Calculated properties

Q: What does LAK on r2SCAN geometries give for an O atom (neighbours Ga at 1.80 Å (which has 4 O), Ga at 1.90 Å (5 O), Zn at 1.93 Å (4 O); 3.62 Å from the defect) at an O vacancy holding one H (charge -1; as H on metal; the missing O was bonded to 2 In, 1 Ga and 1 Zn; nearest metals In at 2.1 Å, Ga at 2.1 Å, Zn at 2.2 Å, In at 2.3 Å and Zn at 3.3 Å) in amorphous InGaZnO4 (a-InGaZnO4) (remark: such values missed their lab check; a learned potential made the glass; it may ionize in a larger cell; metals trap two of the electrons, and in HSE06 such forms are almost never as stable as charge +1)?
A: The C_Q(¹⁷O) is 4.97 MHz and the quadrupolar asymmetry is 0.39.

Task: estimate the LAK on r2SCAN geometries result for an O atom (bonded to 2 Ga and 1 Zn at 1.82 to 2.04 Å) in amorphous Ga-Zn oxide (Ga:Zn = 1:1) (defect-free, quenched sample 1) (remark: such values missed their lab check; a learned potential made the glass).
Answer: C_Q(¹⁷O) 5.39 MHz

Q: What does HSE06 on r2SCAN geometries give for an O atom (bonded to 1 In, 1 Ga and 1 Zn; 2.60 Å from the defect) at interstitial H (charge -1; as H on metal; nearest metals In at 1.9 Å, Ga at 2.0 Å, Ga at 2.1 Å, Ga at 2.8 Å and Zn at 3.4 Å) in amorphous multicomponent oxide with In, Ga and Zn cations in a mole ratio of 4:2:3 (remark: such values missed their lab check; a learned potential made the glass; usually not the lowest form at this charge)?
A: The C_Q(¹⁷O) is 5.66 MHz.

Task: estimate the HSE06 on r2SCAN geometries result for an O atom (bonded to 3 In; 3.91 Å from the defect) at interstitial H (charge -1; as a hydroxyl; nearest metals In at 2.6 Å, In at 2.6 Å, In at 2.8 Å, In at 2.9 Å and In at 3.0 Å) in amorphous In2O3 (a-In2O3) (remark: such values missed their lab check; a learned potential made the glass; it may ionize in a larger cell; metals trap two of the electrons, and in HSE06 such forms are almost never as stable as charge +1; includes a lasting rearrangement of the glass).
Answer: C_Q(¹⁷O) 5.29 MHz

Task: estimate the r2SCAN result for an O atom (bonded to 3 In at 2.08 to 2.14 Å) in amorphous In-Ga-Zn oxide (In:Ga:Zn = 2:1:1) (defect-free, quenched sample 1) (remark: such values missed their lab check; a learned potential made the glass).
Answer: C_Q(¹⁷O) 5.44 MHz and quadrupolar asymmetry 0.47

Q: What does r2SCAN give for an O atom (bonded to 2 In and 1 Ga; 3.12 Å from the defect) at interstitial H (charge -1; as H on metal; nearest metals Ga at 1.7 Å, In at 2.0 Å, Ga at 3.3 Å, In at 3.3 Å and In at 3.4 Å) in amorphous In-Ga-O with In:Ga = 1:1 (remark: such values missed their lab check; a learned potential made the glass; usually not the lowest form at this charge)?
A: The C_Q(¹⁷O) is -5.28 MHz and the quadrupolar asymmetry is 0.87.

Task: estimate the LAK on r2SCAN geometries result for an O atom (bonded to 4 In; 3.58 Å from the defect) at an O vacancy holding one H (charge -1; as H on metal; the missing O was bonded to 4 In; nearest metals In at 1.9 Å, In at 2.1 Å, In at 2.3 Å, In at 2.6 Å and Zn at 3.1 Å) in amorphous In-Zn-O with In:Zn = 1:1 (remark: such values missed their lab check; a learned potential made the glass; it may ionize in a larger cell; metals trap two of the electrons, and in HSE06 such forms are almost never as stable as charge +1).
Answer: C_Q(¹⁷O) 3.04 MHz

Task: estimate the HSE06 on r2SCAN geometries result for an O atom (neighbours Zn at 1.92 Å (which has 4 O), Zn at 1.95 Å (4 O), In at 2.09 Å (6 O); 3.96 Å from the defect) at an O vacancy (charge 0; the missing O was bonded to 2 In and 2 Zn; nearest metals In at 1.5 Å, Zn at 1.9 Å, In at 2.6 Å, Zn at 3.0 Å and Zn at 3.0 Å) in amorphous In-Zn oxide (In:Zn = 1:2) (remark: such values missed their lab check; a learned potential made the glass).
Answer: C_Q(¹⁷O) 5.71 MHz and quadrupolar asymmetry 0.73

Task: estimate the r2SCAN result for an O atom (bonded to 4 In; 3.28 Å from the defect) at interstitial H (charge -1; as a hydroxyl; nearest metals Zn at 2.6 Å, In at 2.8 Å, In at 2.9 Å, In at 3.1 Å and In at 3.1 Å) in amorphous In-Ga-Zn oxide (In:Ga:Zn = 5:1:3) (remark: such values missed their lab check; a learned potential made the glass; metals trap two of the electrons, and in HSE06 such forms are almost never as stable as charge +1; includes a lasting rearrangement of the glass).
Answer: C_Q(¹⁷O) 2.02 MHz and quadrupolar asymmetry 0.86

Q: What does LAK on r2SCAN geometries give for an O atom (bonded to 1 Ga and 2 Zn; 3.98 Å from the defect) at interstitial H (charge +1; as a hydroxyl; nearest metals Zn at 2.6 Å, Zn at 2.7 Å, Zn at 2.8 Å, Zn at 3.0 Å and Zn at 3.0 Å) in amorphous Ga-Zn-O with Ga:Zn = 1:5 (remark: such values missed their lab check; a learned potential made the glass; includes a lasting rearrangement of the glass)?
A: The C_Q(¹⁷O) is 4.28 MHz.

Task: estimate the HSE06 on r2SCAN geometries result for an O atom (neighbours Zn at 2.18 Å (which has 5 O), In at 2.18 Å (5 O), In at 2.19 Å (6 O), In at 2.41 Å (5 O); 3.36 Å from the defect) at an O vacancy holding one H (charge -1; as H on metal; the missing O was bonded to 3 In and 1 Ga; nearest metals Ga at 1.4 Å, In at 2.0 Å, In at 2.5 Å, In at 3.6 Å and Ga at 3.9 Å) in amorphous multicomponent oxide with In, Ga and Zn cations in a mole ratio of 3:1:1 (remark: such values missed their lab check; a learned potential made the glass; metals trap two of the electrons, and in HSE06 such forms are almost never as stable as charge +1).
Answer: C_Q(¹⁷O) -3.10 MHz and quadrupolar asymmetry 0.26

Q: What does LAK on r2SCAN geometries give for an O atom (bonded to 3 In and 1 Zn; to 3 In without the defect; 2.90 Å from the defect) at an O vacancy (charge 0; the missing O was bonded to 3 In and 1 Ga; nearest metals In at 1.4 Å, Ga at 2.1 Å, In at 2.3 Å, In at 2.6 Å and Zn at 3.3 Å) in amorphous multicomponent oxide with In, Ga and Zn cations in a mole ratio of 3:2:1 (remark: such values missed their lab check; a learned potential made the glass; it may ionize in a larger cell; the sign means little, as η is near 1)?
A: The C_Q(¹⁷O) is 2.58 MHz.

Q: What does r2SCAN give for an O atom (bonded to 1 In and 2 Zn; 2.31 Å from the defect) at interstitial H (charge -1; as a hydroxyl; nearest metals Zn at 2.4 Å, Zn at 2.4 Å, Zn at 2.6 Å, In at 2.6 Å and In at 2.7 Å) in amorphous multicomponent oxide with In, Ga and Zn cations in a mole ratio of 3:1:2 (remark: such values missed their lab check; a learned potential made the glass; it may ionize in a larger cell; metals trap two of the electrons, and in HSE06 such forms are almost never as stable as charge +1)?
A: The C_Q(¹⁷O) is 4.56 MHz and the quadrupolar asymmetry is 0.66.

Task: estimate the LAK on r2SCAN geometries result for an O atom (bonded to 1 In and 2 Ga at 1.81 to 2.07 Å) in amorphous multicomponent oxide with In, Ga and Zn cations in a mole ratio of 2:2:1 (defect-free, quenched sample 8) (remark: such values missed their lab check; a learned potential made the glass).
Answer: C_Q(¹⁷O) 5.04 MHz

Task: estimate the LAK on r2SCAN geometries result for an O atom (bonded to 2 In and 2 Zn; 2.90 Å from the defect) at interstitial H (charge -1; as H on metal; nearest metals Zn at 1.6 Å, Zn at 1.7 Å, Zn at 2.9 Å, Ga at 3.2 Å and In at 3.5 Å) in amorphous multicomponent oxide with In, Ga and Zn cations in a mole ratio of 1:1:4 (remark: such values missed their lab check; a learned potential made the glass; usually not the lowest form at this charge; includes a lasting rearrangement of the glass).
Answer: C_Q(¹⁷O) -2.85 MHz

Q: What does LAK on r2SCAN geometries give for an O atom (bonded to 1 Ga and 2 Zn at 1.81 to 1.97 Å) in amorphous multicomponent oxide with In, Ga and Zn cations in a mole ratio of 1:3:6 (defect-free, quenched sample 3) (remark: such values missed their lab check; a learned potential made the glass)?
A: The C_Q(¹⁷O) is 4.95 MHz.